At the r²SCAN+D3(BJ) level, GeSbSe3 (R-3) (on the lattice of SiSbSe3) (remark: without LO-TO splitting) shows a top zone-centre optical mode of 322 cm^-1.

According to PET-MAD-S 1.6 (machine-learned potential), Ca2NH (calcium nitride hydride) (P-3m1) (remark: without LO-TO splitting) has a top zone-centre optical mode of 756 cm^-1.

According to PET-OMat-S (machine-learned potential), Ge2Si (Imm2) (-3% uniaxial strain along [001]) has a volume of 22.2 Å3/atom.

At the TM level, PtAuSrSi2 (I-4m2) shows a density of states N(E) averaged over approximately EF ± 0.2 eV of 0.467 states/eV per atom.

At the r2SCAN meta-GGA level, Ga2Na6As3P (Cm) (on the lattice of Na6Al2As3P) shows a static dielectric constant of 17.0.

According to r2SCAN meta-GGA, AcHgO6I (P312) has a directional harmonic mean hole mass ⟨1/mh*⟩⁻¹ of 4.505 m0.

According to DFT-LDA, InIrZrMg (F-43m) has a static dielectric constant of 35.7.

According to RPA@r²SCAN, WC-type zirconium monotelluride has an E_f of -1.06 eV per atom.